r2SCAN+rVV10 gives the reaction SiH2Cl2(g) → SiH2Cl* + Cl* (dissociative adsorption; SiH2Cl goes to the Sn atom and Cl to the Si atom) at the two atoms of one dimer (bare Si and bare Sn) on otherwise H-passivated Si(001)-2×1 surface (surface cell area 2.36 nm²) a R(Si-Sn) in the transition-state geometry, new bond of 2.93 angstrom, a R(Cl-Si) in the transition-state geometry, new bond of 2.25 angstrom, a d(Si–Cl) at the TS (bond cleaved) of 2.36 angstrom and a lower bound on the size of the imaginary frequency along the reaction coordinate at the TS of 134 cm-1.